DFT results

| Formula | Space group | System | Theory | Remark | Ionisation energy [eV] |
|---|---|---|---|---|---|
| Ga2Al2BAs5 | R3m | (11-20) surface, 3.9 Å film | PBEsol | - | 5.41 |
| ordered CdS0.8Se0.2(100) | I-4, no. 82 | slab thickness = 13.9 Å | r²SCAN+rVV10 | - | 6.06 |
| AlSCl | P3m1 | sheet, 3 layers | r²SCAN+D3(BJ) | doubtful | 8.17 |
| Tl2Pb2Se3 | C2/m | (110) surface, 4.1 Å film | GAM | - | 4.50 |
| TlLaSeTe(11-20) | R3m, no. 160 | slab thickness = 4.5 Å | rSCAN | - | 5.19 |
| B2PSb(11-20) | R3m, no. 160 | slab thickness = 10.4 Å | HLE16 | - | 5.90 |
| Al2InPSb2(11-20) | P3m1, no. 156 | slab thickness = 4.3 Å | HSE06 | - | 5.71 |
| CuRbO2(100) | C2/c, no. 15 | slab thickness = 15.9 Å | PBEsol | - | 4.79 |